Simulation summary

AgScTe2 (space group P6_3mc, #186), temperature: 900, bands: hse06, carriers: holes, doping: 19 by strained cells' levels (r²SCAN, without spin-orbit coupling) => hole deformation potential Ξh 2.3 eV
Cd2AuGaTe4 (space group I-4, #82), temperature: 600, bands: hse06, carriers: holes, doping: 19 by strained cells' levels (r²SCAN, without spin-orbit coupling) => hole deformation potential Ξh 2.2 eV
Ag2CdGeTe4 (space group Pc, #7) by strained cells' levels (r²SCAN, without spin-orbit coupling) => hole deformation potential Ξh 2.8 eV
Cu2CdSiTeSe3 (space group Cm) by strained cells' levels (r²SCAN, without spin-orbit coupling) => hole deformation potential Ξh 1.7 eV
Ba3Al2Sb4 (space group Pnnm, #58), temperature: 900, bands: hse06, carriers: holes, doping: 19 by strained cells' levels (r²SCAN, without spin-orbit coupling) => hole deformation potential Ξh 2.6 eV
MgCd3Se4 (space group P-43m, #215) by strained cells' levels (r²SCAN, without spin-orbit coupling) => hole deformation potential Ξh 1.1 eV
MgZnAsI (space group P-3m1, #164), temperature: 900, bands: hse06, carriers: holes, doping: 19 by strained cells' levels (r²SCAN, without spin-orbit coupling) => hole deformation potential Ξh 1.9 eV
TaCoGe (space group F-43m, #216), temperature: 300, bands: hse06, carriers: holes, doping: 19 by strained cells' levels (r²SCAN, without spin-orbit coupling) => hole deformation potential Ξh 1.4 eV
Zn2AuInTe4 (space group I-42m), temperature: 600, bands: hse06, carriers: holes, doping: 19 by strained cells' levels (r²SCAN, without spin-orbit coupling) => hole deformation potential Ξh 2.3 eV
AgCuMgGeTe4 (space group I-4, #82), temperature: 900, bands: hse06, carriers: holes, doping: 19 by strained cells' levels (r²SCAN, without spin-orbit coupling) => hole deformation potential Ξh 1.6 eV
hexagonal antiperovskite Ba3SbN (space group P63/mmc), temperature: 600, bands: hse06, carriers: holes, doping: 19 by strained cells' levels (r²SCAN, without spin-orbit coupling) => hole deformation potential Ξh 1.9 eV
half-Heusler ZrPtSn, temperature: 900, bands: hse06, carriers: holes, doping: 19 by strained cells' levels (r²SCAN, without spin-orbit coupling) => hole deformation potential Ξh 2.0 eV
Tl2CuCdScTe4 (space group Cm, #8) by strained cells' levels (r²SCAN, without spin-orbit coupling) => hole deformation potential Ξh 1.1 eV
Bi2Nb3Te5 (space group R3m, #160) by strained cells' levels (r²SCAN, without spin-orbit coupling) => hole deformation potential Ξh 0.7 eV
BiThNSe2 (space group P4/nmm, #129), temperature: 600, bands: hse06, carriers: holes, doping: 19 by strained cells' levels (r²SCAN, without spin-orbit coupling) => hole deformation potential Ξh 1.5 eV
Rb2LiSb (space group P6_3/mmc, #194), temperature: 600, bands: hse06, carriers: holes, doping: 19 by strained cells' levels (r²SCAN, without spin-orbit coupling) => hole deformation potential Ξh 1.2 eV